Q: What does PBEsol give for Cu3SbS3 (R3c) (remark: doubtful)?
A: The electron band mass is 0.53 m₀.